Task: estimate the MACE-MPA-0 (machine-learned potential) result for a neutral Pd-site vacancy in Ba8Pd3P in R-3m (24-atom supercell, elemental reference states).
Answer: defect formation energy 1.22 eV

Task: estimate the WC result for a neutral S vacancy (site 2 of 3) in Pb2Sn4S3Se3 in P3m1 (36-atom cell, from the pure elements) (remark: doubtful: it includes the strain energy of another functional's geometry).
Answer: defect formation energy 2.23 eV